Simulation summary

With ωB97X-D3(BJ), we obtain for gaseous AlH2(NCO)⁺ (doublet, cation of: dihydrido(isocyanato)aluminium) a centre-to-ligand Al–H distance of 1.560 Å, an Al–N distance of 1.883 Å, a H–Al–H interatomic angle of 147 deg, a smallest angle between Al–H and Al–N bonds at the same Al atom of 106 deg and a largest angle subtended at Al by H and N of 107 deg.
Calculations on the gas-phase silylation AlH(CH3)2 + SiHCl3 → Al(SiCl3)(CH3)2 + H2 with ωB97X-D3(BJ) yield an Al–H interatomic distance for the bond that reacts in the first reactant of 1.59 Å, a Mayer bond index for the Al-H bond that reacts in the first reactant of 0.94, an atomic charge of Al in the first reactant from Hirshfeld population analysis of 0.55 e, a H–Si bond length (reacting bond, second reactant) of 1.47 Å and a MBO(H–Si) for the reacting bond in the second reactant of 0.94.